Computed values

| Formula | Symmetry | Case | Functional | Result |
|---|---|---|---|---|
| Zr3Ti3Sn2Si | P-62m | - | DFT (LDA) | E_f -0.69 eV/atom |
| KGaSnS4 | I-4 | (001) in-plane biaxial strain of +0.75% | TM | energy difference ΔE with respect to the unstrained lattice 0.332 meV atom⁻¹; average in-plane normal stress (+ tensile, − compressive) 0.357 GPa |